Computed values

* InGaZnO4 in a low-density amorphous state at 4.75 g/cm³, O atom (of a hydroxyl; neighbours Ga at 1.92 Å (which has 4 O), In at 2.21 Å (5 O); H at 0.992 Å; 0.99 Å from the defect) at interstitial H (charge -1; as a hydroxyl; nearest metals Ga at 2.5 Å, Zn at 2.7 Å, In at 2.8 Å, In at 3.1 Å and In at 3.1 Å): r2SCAN ΔSCF (remark: a learned potential made the glass; metals trap two of the electrons, and in HSE06 such forms are almost never as stable as charge +1; includes a lasting rearrangement of the glass; without the cell's charged background, about 0.2 eV higher per unit of positive charge) O 1s XPS binding energy shift vs. the mean over O atoms in the defect-free film 1.37 eV